{"formula": "HfZrC2", "sg": "R-3m", "case": "+2.4% biaxial strain in the (11-20) plane", "xc": "WC", "N(E) within ~0.2 eV of E_F [states/eV per atom]": 0.151, "average v_F [10⁵ m/s]": 5.955}
{"formula": "MgRuP₂", "sg": "R3m", "case": "at 4 GPa", "xc": "GGA-PBE", "N(E) within ~0.2 eV of E_F [states/eV per atom]": 0.830, "average v_F [10⁵ m/s]": 3.510}
{"formula": "Ag₂InSn", "sg": "P3m1", "case": "-1% biaxial strain in the (0001) plane", "xc": "GGA-PBEsol", "remark": "doubtful", "N(E) within ~0.2 eV of E_F [states/eV per atom]": 0.313}
{"formula": "Sb₄Se₂STe₃", "sg": "Cm", "xc": "PBEsol+D3(BJ)", "remark": "doubtful: the average over energy may be far from the value at the Fermi level itself, and can even change the other way", "N(E) within ~0.2 eV of E_F [states/eV per atom]": 0.197}
{"formula": "body-centered cubic sodium", "xc": "GGA-PBE", "N(E) within ~0.2 eV of E_F [states/eV per atom]": 0.462, "average v_F [10⁵ m/s]": 10.68, "Hill-averaged shear modulus G_H [GPa]": 2.70, "E_Hill [GPa]": 7.25, "elastic stiffness coefficient c11 [GPa]": 8.66, "elastic stiffness coefficient c12 [GPa]": 7.28, "experiment": "shear modulus = 2.53 GPa (bcc, 298 K), Young's modulus = 6.8 GPa (bcc, 298 K), C11 = 7.39 GPa (single crystal, 299 K, low reliability), C12 = 6.22 GPa (cubic, single crystal, 299 K)"}
{"formula": "Ru₃Ir", "sg": "Imm2", "case": "-1.6% biaxial strain in the (100) plane", "xc": "GGA-PBEsol", "N(E) within ~0.2 eV of E_F [states/eV per atom]": 0.756, "average v_F [10⁵ m/s]": 6.268, "ΔE vs. the undeformed cell [meV per atom]": 17.05, "average in-plane normal stress (+ tensile, − compressive) [GPa]": -12.78}
{"formula": "ReRu₉", "sg": "P6̄m2", "case": "+1% biaxial strain in the (0001) plane", "xc": "DFT-LDA", "N(E) within ~0.2 eV of E_F [states/eV per atom]": 0.789, "ΔE vs. the undeformed cell [meV per atom]": 5.455, "average in-plane normal stress (+ tensile, − compressive) [GPa]": 7.369}
{"formula": "NbW2", "sg": "P-3m1", "xc": "revPBE", "N(E) within ~0.2 eV of E_F [states/eV per atom]": 0.803, "average v_F [10⁵ m/s]": 5.497}
{"formula": "vanadium nitride", "sg": "P6₃/mmc", "xc": "DFT-LDA", "N(E) within ~0.2 eV of E_F [states/eV per atom]": 0.393, "average v_F [10⁵ m/s]": 2.832}
{"formula": "PbAl₂SnO₆", "sg": "Fm3̄m", "case": "on the lattice of PbV2SnO6", "xc": "AM05", "N(E) within ~0.2 eV of E_F [states/eV per atom]": 0.665}
{"formula": "PbHgSe₂", "sg": "P6̄m2", "xc": "DFT-LDA", "N(E) within ~0.2 eV of E_F [states/eV per atom]": 0.145}
{"formula": "L12-ordered Fe₃Au", "xc": "DFT-LDA", "N(E) within ~0.2 eV of E_F [states/eV per atom]": 0.968, "spin polarization ratio near the Fermi energy [%]": -68.13, "maximum site-projected spin moment [Bohr magnetons]": 2.536}
{"formula": "BiAuPdSn", "sg": "P3m1", "xc": "GGA-PBE", "N(E) within ~0.2 eV of E_F [states/eV per atom]": 0.431, "average v_F [10⁵ m/s]": 8.904}
{"formula": "InGa₂PBi₂", "sg": "I4̄m2", "case": "-3% biaxial strain in the (001) plane", "xc": "GGA-PBEsol", "remark": "doubtful: the average over energy may be far from the value at the Fermi level itself, and can even change the other way", "N(E) within ~0.2 eV of E_F [states/eV per atom]": 0.193}
{"formula": "Ta₃Zr₂NbN₃", "sg": "Cm", "case": "+1.5% biaxial strain in the (001) plane", "xc": "GGA-PBE", "N(E) within ~0.2 eV of E_F [states/eV per atom]": 0.348}
{"formula": "Li₂AuSb", "sg": "F4̄3m", "case": "+2.4% uniaxial strain along [111]", "xc": "revPBE", "N(E) within ~0.2 eV of E_F [states/eV per atom]": 0.077}